Computed values

DFT-PBEsol run on hexagonal Hf₃Sb₂S₃ (P6̄2m), (101̄0)-oriented surface, 18.8 Å film finished: mean nearest-neighbour distance = 2.546 Å, slab thickness d between the centres of the outermost atoms = 17.26 Å, shortest interatomic distance = 2.283 Å
DFT-PBEsol run on Li2CuO2 (Immm), (010) surface, 3.7 Å film finished: mean nearest-neighbour distance = 1.883 Å, slab thickness d between the centres of the outermost atoms = 1.848 Å, shortest interatomic distance = 1.868 Å
DFT-PBE run on hexagonal La₂Au₂SnAs (P6̄m2), (112̄0)-oriented surface, 9.4 Å film finished: mean nearest-neighbour distance = 2.825 Å, slab thickness d between the centres of the outermost atoms = 7.907 Å, shortest interatomic distance = 2.506 Å
DFT-PBEsol run on W2MoCrN4 (Cm), (010) surface, 4.2 Å film finished: mean nearest-neighbour distance = 2.012 Å, slab thickness d between the centres of the outermost atoms = 2.708 Å, shortest interatomic distance = 1.949 Å